Computed values

| crystal | functional | remark | energy of reaction with all species adsorbed separately [eV] |
|---|---|---|---|
| dissociation step c-CH(SiI)CHCHCHCH(ad) → c-C5H5(ad) + SiI(ad) on the Si-terminated (011) facet of IrSi (axis convention b < a < c) | rev-vdW-DF2 | not checked against measurements; an adsorbate has partly split | 0.46 |
| Ir(C2H4)Cl2* → IrCl2* + C2H4* on Ir(111) | RPBE//rev-vdW-DF2 | this method puts whole depositions too far uphill; a bond is so stretched that an adsorbate may be little more than its pieces | -0.23 |
| reaction SiC* → C* + Si* on Al-terminated θ-CuAl2(001) | rev-vdW-DF2 | not checked against measurements | -0.41 |
| the reaction W(N(CH3)2)2* + O* → W(CH3NCH2)(N(CH3)2)* + OH* on W(110) | RPBE//rev-vdW-DF2 | this method puts whole depositions too far uphill | 0.75 |